DFT results

Task: estimate the WC result for a (110)-oriented slab of HgTl (about 11 Å thick, with Li for the outermost Hg) (remark: doubtful).
Answer: density of electronic states g(E) within roughly 0.2 eV on either side of the Fermi level 0.414 states/eV per atom